According to ωB97M-V//ωB97X-D3(BJ), the reactant complex of the gas-phase insertion RhCl(CO)2 + SiHCl → Rh(SiHCl2)(CO)2 (singlet) (remark: not checked against measurements) has a ΔH(298 K) relative to separated reactants of -204.7 kJ mol⁻¹.
According to r2SCAN + T-matrix and Boltzmann transport, Znᵢ in β-Ga₂O₃ in #12 (1 × 10²⁰ defects per cm³ in the +2 charge state, phonon-carrier scattering not included, axes chosen so that b < c < a) (remark: this method missed its lab check on dopants that give free carriers; the defect's scattering is probably a little low) has an a-axis phonon thermal conductivity at 300 K of 10.4 W m-1 K-1, a phonon thermal conductivity in the b direction at 300 K of 15.7 W m-1 K-1 and a κph (⊥ ab, T = 300 K) of 13.6 W m-1 K-1.
According to r2SCAN+rVV10, polar orthorhombic (Pca21) Hf0.5Zr0.5O2 with Ba on 3.12% of the cation sites and compensating vacancies on 1.56% of the O sites (clamped to the polar phase's (001) plane at -3% biaxial strain, in its own lowest orientation, one quasi-random Zr16Hf15BaO63 cell) has an effective CN of O of 3.3 and a mean bond length around O of 2.128 Å.
At the LAK on r2SCAN geometries level, an In atom (with a share of the trapped electrons; neighbours O at 2.15, 2.21, 2.22 and 2.33 Å; nearest metal Ga at 2.58 Å; 1.54 Å from the defect) at an O vacancy with one H 3.6 Å away (charge -1; as H on metal; the missing O was bonded to 1 In and 2 Ga; the metals nearest to the vacant site are In at 1.5 Å, Ga at 1.7 Å, In at 2.5 Å, Ga at 3.0 Å and Ga at 3.3 Å) in amorphous In-Ga oxide (In:Ga = 1:2) (remark: such values missed their lab check, which had only other elements; a learned potential made the glass; metals trap two of the electrons, and in HSE06 such forms are almost never as stable as charge +1; the sign means little, as η is near 1) shows a quadrupole coupling constant C_Q of ¹¹⁵In of -304 MHz and a quadrupole asymmetry parameter η of 0.89.
At the r²SCAN level, a nearest-neighbor Vac_Ga–Zn_Ga pair in InGaZnO₄ in #10 (cation-ordered structure, total magnetic moment 2 μB for q = 0 and 1 μB for q = -1) (remark: such energies were too low in their lab check) shows an optical ionization energy (vertical) for electron detrapping from charge -1 of 1.77 eV.
At the HSE level, O_i near the a-HfO₂/a-SiO₂ interface (on the a-HfO₂ side, 3.4 Å from interface 2, bonds: 2 O at charge +2, 4 Hf at charge -2) (remark: one site in one model; its depth differs with its charge; this method missed its lab check) shows an effective correlation energy U for defect charge q = 0 of 2.58 eV.
At the LAK on r2SCAN geometries level, an O atom (bonded to 1 Ga and 2 Zn; 3.03 Å from the defect) at an O vacancy holding two H (charge 0; as two H on metals; the missing O was bonded to 1 Ga and 3 Zn; nearest metals Zn at 2.0 Å, Ga at 2.2 Å, Zn at 2.3 Å, Zn at 2.3 Å and Ga at 3.3 Å) in amorphous gallium zinc oxide with an atomic Ga:Zn ratio of 1:2 (remark: such values missed their lab check; a learned potential made the glass) shows a ¹⁷O QCC (C_Q) of 5.15 MHz.
At the r²SCAN level, an O atom (neighbours In at 2.04 Å (which has 5 O), In at 2.07 Å (5 O), In at 2.15 Å (6 O); 2.74 Å from the defect) at an O vacancy holding one H (charge -1; as H on metal; the missing O was bonded to 3 In and 1 Zn; nearest metals In at 2.1 Å, In at 2.1 Å, Zn at 2.2 Å, In at 2.6 Å and Zn at 3.7 Å) in amorphous phase of In-Ga-Zn-O with 10:1:1 cation stoichiometry (remark: such values missed their lab check; a learned potential made the glass; it may ionize in a larger cell; metals trap two of the electrons, and in HSE06 such forms are almost never as stable as charge +1; the sign means little, as η is near 1) shows a ¹⁷O QCC (C_Q) of 4.48 MHz and a quadrupole asymmetry parameter η of 0.98.